{"compound": "LaCu3AlReTc2O12", "space_group": "P-1, triclinic", "method": "r2SCAN+U", "density ρ [g/cm^3]": 7.37, "formation energy with respect to competing phases [meV/atom]": 76, "Fermi-level density of states [per eV per atom]": 0.05}
{"compound": "Mg2O(CN2)", "space_group": "P63/mmc", "method": "r2SCAN+rVV10", "density ρ [g/cm^3]": 2.89, "formation energy with respect to competing phases [meV/atom]": 37, "cohesive energy (E_coh) [eV atom⁻¹]": 5.46}
{"compound": "copper zirconium oxide Cu3ZrO4", "space_group": "Pm-3m, cubic", "method": "DFT (r2SCAN)", "density ρ [g/cm^3]": 7.00, "formation energy with respect to competing phases [meV/atom]": 361, "cohesive energy (E_coh) [eV atom⁻¹]": 5.02, "Fermi-level density of states [per eV per atom]": 0.33}
{"compound": "AuSnO(BO3)", "space_group": "Cmcm", "method": "r2SCAN+rVV10", "density ρ [g/cm^3]": 6.87, "formation energy with respect to competing phases [meV/atom]": 279, "cohesive energy (E_coh) [eV atom⁻¹]": 5.07, "Fermi-level density of states [per eV per atom]": 0.03}
{"compound": "La3O4F", "space_group": "R-3m, rhombohedral", "method": "DFT (r2SCAN)", "density ρ [g/cm^3]": 6.40, "formation energy with respect to competing phases [meV/atom]": 4, "cohesive energy (E_coh) [eV atom⁻¹]": 6.86}
{"compound": "calcium arsenide CaAs2", "space_group": "P2_1/m, monoclinic", "method": "DFT (r2SCAN)", "density ρ [g/cm^3]": 4.55, "cohesive energy (E_coh) [eV atom⁻¹]": 3.47, "Fermi-level density of states [per eV per atom]": 0.039}
{"compound": "gallium titanium sulfide Ga2TiS5", "space_group": "P2/c, monoclinic", "method": "r2SCAN+rVV10", "density ρ [g/cm^3]": 3.47, "formation energy with respect to competing phases [meV/atom]": 53, "cohesive energy (E_coh) [eV atom⁻¹]": 4.32, "Fermi-level density of states [per eV per atom]": 0.12}
{"compound": "copper hafnium oxide Cu2HfO3", "space_group": "C2, monoclinic", "method": "DFT (r2SCAN)", "density ρ [g/cm^3]": 8.16, "formation energy with respect to competing phases [meV/atom]": 88, "cohesive energy (E_coh) [eV atom⁻¹]": 5.85}